Calculated properties

Calculations on ZrTaMn3Ni in R3m with r2SCAN yield a magnetization M of 1.28 μB per atom. With r2SCAN, we obtain for NaCl-type thorium nitride a magnetization M of 0.00 μB per atom. Calculations on CrNdOTe in No. 129 with r2SCAN (remark: 4f moments left out) yield a magnetization M of 0.00 μB per atom. With r2SCAN, we obtain for silver orthovanadate (Ag$_{3}$VO$_{4}$) in No. 198 a magnetization M of 0.00 μB per atom. Calculations on MnSrGeO$_{5}$ in No. 19 with r2SCAN+U yield a magnetization M of 0.38 μB per atom. With r2SCAN+rVV10, we obtain for FeNdTe$_{3}$ in No. 2 (remark: 4f moments left out) a magnetization M of 0.00 μB per atom. With r2SCAN, we obtain for WNbCN in No. 25 a magnetization M of 0.00 μB per atom. With r2SCAN+U, we obtain for Os$_{2}$Ti$_{2}$Cu$_{3}$O$_{12}$ in No. 201 a magnetization M of 0.16 μB per atom. Calculations on TaBF$_{8}$ in No. 19 with r2SCAN yield a magnetization M of 0.00 μB per atom. Calculations on MoFeBi$_{2}$O$_{7}$ in No. 76 with r2SCAN+rVV10 (remark: the magnetic order is undecided) yield a magnetization M of 0.36 μB per atom. Calculations on GaIr$_{4}$Fe$_{3}$ in No. 229 with r2SCAN yield a magnetization M of 0.00 μB per atom. Calculations on GeSe$_{3}$S in No. 57 with r2SCAN+rVV10 yield a magnetization M of 0.00 μB per atom.